DFT results

crystal; symmetry; case; functional; remark; result
LaNiGa2; Cmmm; -; r²SCAN; -; formation energy per atom -0.67 eV per atom
Ti3N2; Immm; -; r²SCAN+rVV10; -; magnetization M 0.00 μB/atom
SrIn3(30-31); P63/mmc; -; PBEsol; -; workfunction 3.56 eV
Th2CBr3; C2/m; (20-1) surface; r²SCAN+rVV10; -; IP 3.25 eV
Sr2Pt2Cu; Immm; -; r²SCAN; -; average volume per atom 22.7 Å^3/atom
La8Hf15NbIr16; P-4m2; -; r²SCAN; -; formation energy per atom -0.89 eV per atom
BaMgNi2(001); Pmma; -; r²SCAN; -; surface energy 0.35 J/m²
RaAg2BiSb; P4/nmm; -; r²SCAN+rVV10; -; average volume per atom 28.6 Å^3/atom
LiTi4O8; Cm; (001) surface; the study of adsorption in BEEF-vdW (on RPBE's structures); -; "BEEF-vdW ensemble uncertainty in the H adsorption energy 0.21 eV; BEEF-vdW ensemble uncertainty in the O adsorption energy 0.30 eV; BEEF-vdW ensemble standard deviation of E_ads(H) − E_ads(O) 0.16 eV"
Lu2Ni2Al; Immm; -; LDA; -; "mass per unit volume 9.95 g/cm³; energy relative to competing phases -5 meV per atom; density of states at the Fermi level 0.57 per eV per atom"
Sr4ZrN4; P-1; neutral v(N) center, N-rich; r²SCAN; -; formation enthalpy 2.44 eV
Ca3VN3; Cmcm; -; G0W0@r²SCAN; -; theoretical G0W0 band gap 1.67 eV
Ti5In2Al; I4/mmm; -; r²SCAN+rVV10; -; "mass per unit volume 5.78 g/cm³; energy relative to competing phases 9 meV per atom; cohesion energy 4.48 eV per atom; density of states at the Fermi level 0.84 per eV per atom"
Fe3InGe2(0001); P6/mmm; -; r²SCAN; -; surface energy 1.41 J/m²
Ag8Sn3; C2/m; -; r²SCAN; -; theoretical band gap Eg 0.00 eV
V6PdGa; Pm-3; -; r²SCAN; -; "modulus of rigidity (G) 84 GPa; elastic modulus 215 GPa"
Mn3Sn; Pm-3m; -; r²SCAN; -; "modulus of rigidity (G) 52 GPa; elastic modulus 128 GPa"
CuIn2PS2; I-4m2; -; r²SCAN; -; high-frequency dielectric constant ε∞ (r2SCAN) 9.87
ordered ScSe0.25S0.75; Cmmm; -; r²SCAN; -; magnetization M 0.00 μB/atom
CsKGeS3; C2/m; neutral S vacancy, S-rich; r²SCAN+rVV10; -; formation enthalpy 1.58 eV
KCuHfS3; Cmcm; -; r²SCAN; -; B0 45 GPa
Sr3Ga5(10-14); P63/mmc; -; r²SCAN; -; surface energy 0.74 J/m²
ordered Hg0.25Zn0.75Te; I-42m; -; the study of doping limits (r²SCAN+rVV10, against HSE06's band edges); -; "lowest Fermi level attainable by p-type doping, referenced to the VBM -0.52 eV; n-type doping limit below the CBM 0.438 eV"
LuBi3O6; Ia-3; -; r²SCAN; -; "mass per unit volume 9.18 g/cm³; energy relative to competing phases 97 meV per atom; cohesion energy 4.65 eV per atom"
Ga4SbAs3; P-43m; -; r²SCAN+rVV10; -; formation energy per atom -0.35 eV per atom
Zr2TiO6; Pbcn; (110) surface; r²SCAN; -; IP 6.76 eV
Co4Pd3; I4/mmm; -; r²SCAN; -; average volume per atom 12.7 Å^3/atom
NdTa2O6F(110); Imma; -; band alignment in G0W0 (on r²SCAN's bands); about 0.5 eV less on a face of like energy; "G₀W₀ band-edge margin for HER at pH 7 0.63 eV; lower of the G0W0 driving forces for HER and OER on the most stable facet at pH 7 0.63 eV"
Fe4Al3; R-3m; -; r²SCAN; -; "max. atomic moment 2.63 Bohr magnetons; magnetic polarization J 1.25 T; absolute spin polarisation at the Fermi level 45 %; E(lowest non-FM order) − E(FM) 15 meV per magnetic atom"
AgCdInSe3; C2221; -; HSE06; -; "theoretical direct band gap 1.07 eV; theoretical SOC-corrected band gap 0.99 eV"
ScAlCO; P63mc; -; r²SCAN+rVV10; -; formation energy per atom -1.97 eV per atom
NiV2Te2O10; P-1; element: O, u: V 2; r²SCAN+U with 2 eV on V; -; surface oxygen vacancy formation energy 1.60 eV